Computed values

[AM05] HgIn4As4Se(11-20) (R3m), film 8.6 angstroms in thickness: electron affinity = 3.99 eV
[HSE] SrCaMgP2, (110) film, about 8 Å thick, orientation given in the ordered crystal's axes, with cadmium in place of the outermost calcium: electron affinity = 2.62 eV
[r2SCAN+D3(BJ)] BiSF (Pnma), sheet, 3 monolayers: electron affinity = 4.06 eV
[HSE] W2Se3Te, S substituting for Se (site 1 of 3) in a sheet, 16.7% S (remark: doubtful): electron affinity = 5.23 eV
[HSE12] IrBiTe(001) (P2_13), film 13.0 angstroms in thickness: electron affinity = 4.24 eV
[DFT-LDA] Tl2ZnSiTe4(100) (I-42m), film 4.2 angstroms in thickness: electron affinity = 4.65 eV
[HSE06+D3] HfZr4Se10 (C2/m), sheet, 2 layers: electron affinity = 5.02 eV
[HSE] Cs2GeSeTe(010) (P2_1/m), film 8.8 angstroms in thickness: electron affinity = 1.99 eV
[vdW-DF] Zr3S2Se4 (C2/m), sheet, number of layers: 1: electron affinity = 5.14 eV
[HISS] Gd2S3-type scandium oxide(100), film 5.6 angstroms in thickness: electron affinity = 2.35 eV
[r²SCAN] Y3Sc2InN6(100) (C2/m), film 10.0 angstroms in thickness: electron affinity = 2.12 eV
[r2SCAN+D3(BJ)] CaSe2O5 (C2/c), (001) surface, 5.4 Å film: electron affinity = 2.49 eV